Calculated properties

vdW-DF2 gives InGaAlN3(11-20) surface (P3m1, trigonal) (8.1 Å thick film) an electron affinity of 4.5 eV.

DFT-LDA predicts that delafossite AgAlO2(11-20) surface (R-3m, rhombohedral) (8.6 Å thick film) has an electron affinity of 4.1 eV.